Simulation summary

Q: What does r2SCAN+D3(BJ)-ATM give for orthorhombic Nb$_{2}$Ru$_{5}$Ir (space group Amm2, orthorhombic)?
A: The volume is 14.5 Å³/atom.

Q: What does WC give for Mo3Bi (space group Pm-3n) (remark: doubtful)?
A: The density of states within about 0.2 eV of the Fermi level is 0.814 states/eV per atom.